Computed values

rock-salt TaC (Fm-3m), (110) facet, 7.9 Å thick film by DFT (LDA) (remark: doubtful: it includes the strain energy of another functional's geometry) → surface energy 3.98 J/m² [observed: TaC (phase not stated): mean surface energy = 1.29 J/m² (1373 K)]